CdMgSSe (space group P3m1), +2% biaxial strain in the (0001) plane / LDA / calculated smallest direct gap: 1.149 eV